Computed values

DFT (PBEsol) gives Cd2Zn3Te5 (I-4m2) (remark: without LO-TO splitting) a highest optical phonon frequency at Γ of 190 cm-1.
DFT (PBEsol) predicts that Ca₂Co₃Au (R3̄m) (remark: without LO-TO splitting) has a highest optical phonon frequency at Γ of 242 cm-1.
DFT (PBEsol) gives Ga2At3 (I41/amd) (+1.5% biaxial strain in the (110) plane) (remark: without LO-TO splitting) a highest optical phonon frequency at Γ of 121 cm-1.
PET-MAD-S 1.6 (machine-learned potential) predicts that Rb2Ba2BiSb (P-4m2) (on the lattice of K2Ba2BiSb) (remark: without LO-TO splitting) has a highest optical phonon frequency at Γ of 124 cm-1.
DFT (PBEsol) predicts that YTlGeI₆ (P312) (remark: without LO-TO splitting) has a highest optical phonon frequency at Γ of 172 cm-1.
DFT (PBEsol) gives Ag₆InSn (P6̄m2) (remark: without LO-TO splitting) a highest optical phonon frequency at Γ of 167 cm-1.
DFT (PBEsol) gives RbTaF6 (Fm-3m) (+1% uniaxial strain along [111]) (remark: without LO-TO splitting) a highest optical phonon frequency at Γ of 681 cm-1.
HSE06 hybrid DFT gives Hf2W3Mn (R-3m) (remark: without LO-TO splitting) a highest optical phonon frequency at Γ of 286 cm-1.
DFT (PBEsol) gives Hf₂CS (R3̄m) (remark: without LO-TO splitting) a highest optical phonon frequency at Γ of 604 cm-1.
DFT-LDA predicts that SrBeSbH (P3m1) (uniaxial strain ∥ [0001]: +3%) (remark: without LO-TO splitting) has a highest optical phonon frequency at Γ of 1462 cm-1.
r2SCAN meta-GGA predicts that ZnRuGa (Pmmm) (remark: without LO-TO splitting) has a highest optical phonon frequency at Γ of 302 cm-1.
DFT (PBEsol) predicts that Pt₅GaP (P4/mmm) (using the Pt₅SnP cell parameters) (remark: without LO-TO splitting) has a highest optical phonon frequency at Γ of 324 cm-1.
r2SCAN meta-GGA gives EuAg₂Zn₂ (I4/mmm) (using the CaAg₂Zn₂ cell parameters) (remark: without LO-TO splitting) a highest optical phonon frequency at Γ of 205 cm-1.
DFT (PBEsol) predicts that BaAl₂Si₂ (P3̄m1) (remark: without LO-TO splitting) has a highest optical phonon frequency at Γ of 358 cm-1.
PET-MAD-S 1.6 (machine-learned potential) gives CsHgInF₆ (P312) (remark: without LO-TO splitting) a highest optical phonon frequency at Γ of 469 cm-1.
r2SCAN meta-GGA gives NiSiO3 (R3c) (remark: without LO-TO splitting) a highest optical phonon frequency at Γ of 824 cm-1.
PET-OMat-S (machine-learned potential) gives Ga₃Al₂BAs₆ (P3m1) (remark: without LO-TO splitting) a highest optical phonon frequency at Γ of 614 cm-1.
MEAM (force field) gives WNi4 (I4/m) (+2.4% uniaxial strain along [110], other dimensions held) (remark: without LO-TO splitting) a highest optical phonon frequency at Γ of 295 cm-1.
MACE-MPA-0 (machine-learned potential) gives MgCd₃S₂Se₂ (R3̄m) (remark: without LO-TO splitting) a highest optical phonon frequency at Γ of 281 cm-1.
HSE06 hybrid DFT gives anti-CdCl2-type Y₂C ((0001) biaxial strain, ε = +1.6%) (remark: without LO-TO splitting) a highest optical phonon frequency at Γ of 382 cm-1.
DFT (PBEsol) predicts that TlKCl₂ (R3̄m) (remark: without LO-TO splitting) has a highest optical phonon frequency at Γ of 152 cm-1.
SevenNet-l3i5 (machine-learned potential) gives Ga2Al5P4Sb3 (R3m) (+4.5% biaxial strain in the (11-20) plane) (remark: without LO-TO splitting) a highest optical phonon frequency at Γ of 369 cm-1.
HSE06 hybrid DFT predicts that TiRuCoGa (F4̄3m) (under an applied pressure of 8 GPa) (remark: without LO-TO splitting) has a highest optical phonon frequency at Γ of 291 cm-1.
PET-OMat-S (machine-learned potential) gives Cr₂IrAu₅ (I4/mmm) (remark: without LO-TO splitting) a highest optical phonon frequency at Γ of 197 cm-1.
rVV10 predicts that Sn₃S₅Se (P3m1) (using the V₃S₅Se cell parameters) (remark: without LO-TO splitting) has a highest optical phonon frequency at Γ of 333 cm-1.
MACE-MPA-0 (machine-learned potential) predicts that ScZrRuZn (F-43m) (remark: without LO-TO splitting) has a highest optical phonon frequency at Γ of 207 cm-1.
HSE06 hybrid DFT predicts that YCoAl₂ (Cmcm) (remark: without LO-TO splitting) has a highest optical phonon frequency at Γ of 344 cm-1.
r2SCAN meta-GGA predicts that AgZnGaS₃ (Cm) (remark: without LO-TO splitting) has a highest optical phonon frequency at Γ of 387 cm-1.
PET-OMAD-S+D3(BJ) (machine-learned potential) gives Sr2GeSiN4 (I-4) (remark: without LO-TO splitting) a highest optical phonon frequency at Γ of 856 cm-1.
r2SCAN+rVV10 predicts that Mo₂CrS₂Se₄ (P3m1) ((0001) biaxial strain, ε = -2%) (remark: not the ground state; doubtful; without LO-TO splitting) has a highest optical phonon frequency at Γ of 489 cm-1.
HSE06 hybrid DFT predicts that CaLaPdZn2 (Imm2) (-1.2% biaxial strain in the (100) plane) (remark: without LO-TO splitting) has a highest optical phonon frequency at Γ of 233 cm-1.
r2SCAN meta-GGA predicts that BaLa2Co (R3m) (remark: without LO-TO splitting) has a highest optical phonon frequency at Γ of 143 cm-1.